When interstitial Cl in Ga7AlAs8 in F-43m (an ordered alloy) is calculated with DFT-HSE06, the nearest-neighbour Cl–Al distance, charge state +1 is 2.18 Å and the nearest-neighbour Cl–Al distance, charge state -1 is 2.27 Å.